| Compound | Symmetry | measured | Functional | Magnetic moment [μ_B/atom] |
|---|---|---|---|---|
| PdCo | R-3m | PdCo (Fm-3m): saturation moment per atom 1.16 μB (extrapolated to 0 K and infinite field, magnetic induction) | WC | 1.10 |